Simulation summary

Formula & Space group & Method & Optical dielectric constant & Ionic dielectric constant & Refractive index & Refractive index anisotropy (Δn) & Reflectivity below the band gap & Electronic polarisability [Å³ per formula unit] \\
\hline
lithium cobalt phosphate (LiCoPO$_4$) & No. 15 & r2SCAN+U and HSE06 & 3.02 & 6.26 & 1.74 & 0.047 & 0.073 & 6.61 \\